La2Y2CBi2 [I4/mmm] by r²SCAN+rVV10 => B0 66 GPa
Na3SmTm2Se6 [C2/m] by r²SCAN+rVV10 => electron DOS mass mde 1.3 m_e, conduction-band effective DOS at room temperature 3.8e+19 per cm³, ΔE to next CB 0.47 eV, effective mass of holes 0.76 m_e, valence band DOS mass 1.5 m_e, NV (300 K) 4.4e+19 per cm³